Calculations on KLi2AuO2 (space group P1, no. 1) with DFT-PBE yield an energy relative to the I4mm order of 28.29 meV/atom.